## RhH_ad → Rh_ad + H_ad on RhAl (110) (Al/Rh termination)
rev-vdW-DF2 results
Rh-H distance in the transition state (breaking bond): 2.60 Å
magnitude of the transition state's imaginary frequency (rigid slab): 214 cm-1
net Bader charge on the adsorbate in the transition state: -1.10 e
zero-point correction to the forward barrier: -0.03 eV

## scission of RhH(PF3)2* into Rh(PF3)2* and H* on Si-terminated MnP-type RhSi(011) (cell axes ordered b < a < c)
rev-vdW-DF2 results
Rh-H distance in the transition state (breaking bond): 2.26 Å
magnitude of the transition state's imaginary frequency (rigid slab): 434 cm-1
net Bader charge on the adsorbate in the transition state: -0.46 e
zero-point correction to the forward barrier: -0.06 eV

## *RhHF5 → *RhF5 + *H over Rh(111)
rev-vdW-DF2 results
Rh-H distance in the transition state (breaking bond): 2.28 Å
magnitude of the transition state's imaginary frequency (rigid slab): 370 cm-1
net Bader charge on the adsorbate in the transition state: -1.41 e
zero-point correction to the forward barrier: -0.02 eV